| Crystal | System | Theory | Remark | Result |
|---|---|---|---|---|
| methylated amorphous SiO2 with 2.8 Si-CH3/nm² and 1.4 OH/nm² (model of SiOCH) | reaction O-H* + SiCl4 → O-SiCl3* + HCl, in-plane cell area 1.45 nm², pressure of the gas 10 Pa | transition-state theory on rev-vdW-DF2//r2SCAN+rVV10 | this method missed its lab check on sticking probabilities; one patch of a glass that a learned potential made; the slab may have a lower form | common logarithm of the net per-site reaction rate in s⁻¹ at 150 °C, competition from other reactions ignored -7.5; common logarithm of the net per-site reaction rate in s⁻¹ at 250 °C, competition from other reactions ignored -6.2; common logarithm of the net per-site reaction rate in s⁻¹ at 350 °C, competition from other reactions ignored -5.2; common logarithm of the net per-site reaction rate in s⁻¹ at 450 °C, competition from other reactions ignored -4.5 |
| TiN(100) (clean surface) | reaction [C5HF6O2]* + Ru(tmm)(CO)3 → [C5HF6O2]Ru(tmm)(CO)2* + CO (Ru(tmm)(CO)3 = tricarbonyl(trimethylenemethane)ruthenium) at a full inhibitor layer of hexafluoroacetylacetone (enol) (bound by Hhfac → C5HO2F6* + ½ H2; 2.8 per nm²), less one molecule per cell,, in-plane cell area 1.78 nm², pressure of the gas 10 Pa | transition-state theory on optB88-vdW//r2SCAN+rVV10 | not checked against measurements; a structure isn't fully relaxed; from a constrained structure, not a true saddle; its electronic state is in doubt; the final products' energy is unknown; with estimated vibrations | common logarithm of the net per-site reaction rate in s⁻¹ at 150 °C, competition from other reactions ignored -31.6; common logarithm of the net per-site reaction rate in s⁻¹ at 250 °C, competition from other reactions ignored -26.0; common logarithm of the net per-site reaction rate in s⁻¹ at 350 °C, competition from other reactions ignored -22.2 |
| clean (111) facet of Cu | reaction Ru(dmbd)(CO)3 → Ru(dmbd)(CO)2* + CO* (Ru(dmbd)(CO)3 = tricarbonyl(2,3-dimethylbutadiene)ruthenium) at a full inhibitor layer of 3-hexyne (bound by hexyne → C6H9* + ½ H2; 2.7 per nm²), less one molecule per cell,, in-plane cell area 1.48 nm², pressure of the gas 10 Pa | transition-state theory on rev-vdW-DF2//r2SCAN+rVV10 | not checked against measurements; from a constrained structure, not a true saddle; the inhibitors move aside, over an unknown barrier; the product can fall back, so it assumes a further step that takes 1 s; the top may be a constrained point on the way into the layer; with estimated vibrations | common logarithm of the net per-site reaction rate in s⁻¹ at 150 °C, competition from other reactions ignored -15.0; common logarithm of the net per-site reaction rate in s⁻¹ at 250 °C, competition from other reactions ignored -15.3; common logarithm of the net per-site reaction rate in s⁻¹ at 350 °C, competition from other reactions ignored -15.5 |
| clean (0001) facet of Ru | reaction Hf(NMe2)4 → C8H23HfN4* + H* (by C-H scission; Hf(NMe2)4 = tetrakis(dimethylamido)hafnium) at a full inhibitor layer of chlorotrimethylsilane (bound by SiMe3Cl → SiC3H8Cl* + ½ H2; 1.9 per nm²), less one molecule per cell,, in-plane cell area 1.57 nm², pressure of the gas 10 Pa | transition-state theory on rev-vdW-DF2//r2SCAN+rVV10 | not checked against measurements; the inhibitors move aside, over an unknown barrier; the reference layer relaxed to a lower form; with estimated vibrations | common logarithm of the net per-site reaction rate in s⁻¹ at 150 °C, competition from other reactions ignored 4.1; common logarithm of the net per-site reaction rate in s⁻¹ at 250 °C, competition from other reactions ignored 4.1; common logarithm of the net per-site reaction rate in s⁻¹ at 350 °C, competition from other reactions ignored 4.0 |
| amorphous Al2O3 surface bearing 7.2 OH groups per nm² | reaction O-H* + IMe → O* and (IMe·H)* (IMe = 1,3-dimethylimidazol-2-ylidene), in-plane cell area 1.11 nm², pressure of the gas 10 Pa | transition-state theory on rev-vdW-DF2//r2SCAN+rVV10 | this method missed its lab check on sticking probabilities; no saddle was found; one patch of a glass that a learned potential made; the product can fall back, so it assumes a further step that takes 1 s; the slab has a lower form | common logarithm of the net per-site reaction rate in s⁻¹ at 150 °C, competition from other reactions ignored -1.1; common logarithm of the net per-site reaction rate in s⁻¹ at 250 °C, competition from other reactions ignored -1.0; common logarithm of the net per-site reaction rate in s⁻¹ at 350 °C, competition from other reactions ignored -1.4; common logarithm of the net per-site reaction rate in s⁻¹ at 450 °C, competition from other reactions ignored -3.0 |
| bare W(110) | reaction C5H13O2Si* + H2O → C5H14O2Si + OH* at a full inhibitor layer of trimethoxy(propyl)silane (bound by Si(nPr)(OMe)3 → SiC5H13O2* + CH2O* + ½ H2; 2.0 per nm²), 1.48 nm² cell, gas at 10 Pa | transition-state theory on optB88-vdW//r2SCAN+rVV10 | r2SCAN+rVV10 missed its lab check on layers' densities and losses; a higher saddle may lie on the way; the loss may only thin the layer; the reference surface relaxed to a lower form | common logarithm of the net per-site reaction rate in s⁻¹ at 150 °C, competition from other reactions ignored 1.0; common logarithm of the net per-site reaction rate in s⁻¹ at 250 °C, competition from other reactions ignored 1.2; common logarithm of the net per-site reaction rate in s⁻¹ at 350 °C, competition from other reactions ignored 1.2; common logarithm of the net per-site reaction rate in s⁻¹ at 450 °C, competition from other reactions ignored 1.2 |
| amorphous HfO2 with 6.7 OH per nm² | reaction [C2H3O2]* + Ru(tmm)(CO)3 → [C2H3O2]Ru(tmm)(CO)2* + CO (Ru(tmm)(CO)3 = tricarbonyl(trimethylenemethane)ruthenium) at a full inhibitor layer of acetic acid (bound by AcOH + OH* → C2H3O2* + H2O; 6.7 per nm²), 1.19 nm² cell, gas at 10 Pa | transition-state theory on r2SCAN+rVV10 | not checked against measurements; an unconfirmed saddle; one patch of a glass that a learned potential made; with estimated vibrations | common logarithm of the net per-site reaction rate in s⁻¹ at 150 °C, competition from other reactions ignored -16.5; common logarithm of the net per-site reaction rate in s⁻¹ at 250 °C, competition from other reactions ignored -13.5; common logarithm of the net per-site reaction rate in s⁻¹ at 350 °C, competition from other reactions ignored -11.4 |
| (0001) surface of β-Si3N4 bearing 6.0 chlorine atoms and 6.0 NH groups per square nanometer | reaction Cl* + aniline → NHPh* + HCl, in-plane cell area 1.50 nm², pressure of the gas 10 Pa | transition-state theory on r2SCAN+rVV10 | this method missed its lab check on sticking probabilities | common logarithm of the net per-site reaction rate in s⁻¹ at 150 °C, competition from other reactions ignored -18.9; common logarithm of the net per-site reaction rate in s⁻¹ at 250 °C, competition from other reactions ignored -15.6; common logarithm of the net per-site reaction rate in s⁻¹ at 350 °C, competition from other reactions ignored -13.3; common logarithm of the net per-site reaction rate in s⁻¹ at 450 °C, competition from other reactions ignored -11.7 |